With PBEsol (partly with r2SCAN force constants) + T-matrix and Boltzmann transport, we obtain for Be on C's site in 3C-SiC (F-43m) (neutral, 2 unpaired electrons) (remark: the same calculation in r2SCAN missed its lab check; leaves out scattering by the defect's spin or reorientation; may not be converged in the phonon mesh; rough, as it's largely extrapolated to long waves; from a small supercell, whose images affect the defect strongly) a lattice thermal conductivity at 300 K (1e21 defects/cm³) of 42.4 W/(m K).